Computed values

At the DFT-r2SCAN level, a neutral carbon monovacancy (V_C) (site 2 of 6) in Si2C3 [Cm] (50 atoms/cell) shows a largest shift of a host atom of 0.193 Å.
At the DFT-r2SCAN level, a neutral calcium self-interstitial (Ca_i) in Ca2Ir4ZnP3 [P-4m2] (30 atoms/cell) shows a largest shift of a host atom of 1.569 Å.
According to DFT-PBEsol, neutral hydrogen in an interstitial position (H_i) in RbLiSe [P4/nmm] (24 atoms/cell) has a largest shift of a host atom of 0.044 Å.
According to DFT-r2SCAN, a neutral silicon self-interstitial (Si_i) in Ti4SiC2As [P-6m2] (32 atoms/cell) has a largest shift of a host atom of 0.829 Å.
According to DFT-r2SCAN, a neutral Pt interstitial in Mg3Pt3Al2 [P63/mcm] (32-atom cell) has a largest shift of a host atom of 0.217 Å.
According to r2SCAN+D3(BJ), a neutral tin self-interstitial (Sn_i) in Hf4SnSe10 [C2/m] (30 atoms/cell) has a largest shift of a host atom of 0.299 Å.
According to DFT-r2SCAN, a neutral zirconium self-interstitial (Zr_i) in ScZrCoGe2 [C2/m] (30 atoms/cell) has a largest shift of a host atom of 0.591 Å.
According to DFT-r2SCAN, neutral helium in an interstitial position (He_i) in LaAgCuZn3 [P-6m2] (36 atoms/cell) has a largest shift of a host atom of 0.233 Å.
At the DFT-r2SCAN level, neutral hydrogen in an interstitial position (H_i) in Nb2RuSi2 [C2/m] (30 atoms/cell) shows a largest shift of a host atom of 0.053 Å.
At the DFT-r2SCAN level, neutral oxygen in an interstitial position (O_i) in Hf3ZrCN3 [Pm-3m] (32 atoms/cell) shows a largest shift of a host atom of 0.289 Å.
According to DFT-r2SCAN, neutral carbon in an interstitial position (C_i) in HfNbN2 [P-6m2] (48 atoms/cell) has a largest shift of a host atom of 0.712 Å.
At the DFT-r2SCAN level, neutral hydrogen in an interstitial position (H_i) in MgNbPt2 [P4/mmm] (32 atoms/cell) shows a largest shift of a host atom of 0.060 Å.
At the DFT-r2SCAN level, a neutral tellurium self-interstitial (Te_i) in Cd4Hg2Se3Te3 [P3m1] (36 atoms/cell) shows a largest shift of a host atom of 1.513 Å.
At the DFT-r2SCAN level, neutral boron in an interstitial position (B_i) in BaNi2Ga2 [I4/mmm] (25 atoms/cell) shows a largest shift of a host atom of 0.285 Å.
According to DFT-r2SCAN, neutral hydrogen in an interstitial position (H_i) in TiNi4Au [F-43m] (24 atoms/cell) has a largest shift of a host atom of 0.135 Å.
According to DFT-r2SCAN, a neutral oxygen monovacancy (V_O) (site 3 of 3) in strontium iron niobate (Sr2FeNbO6) [P21/c] (40 atoms/cell) (remark: not the ground state) has a largest shift of a host atom of 0.241 Å.